First-principles data

Formula  Symmetry  Theory  Remark  E_mix (ref. ScGe2SbSe5 and ScGe2SbS5, both Cm) [meV/atom]
ScGe2SbSe4S  Cm  RPA@r2SCAN  doubtful: the cell and its end members may not have kept one structure  2.349